DFT results

r2SCAN gives the hcp Ru (10-11)[1-210] symmetrical tilt grain boundary containing Mn (substituting for Ru, 2.53 solute atoms per nm²) a minimum Mn-Ru internuclear distance of 2.51 Å, a Bader charge on the manganese solute of 0.66 e and a dilation normal to the GB plane relative to the clean GB of -0.02 Å.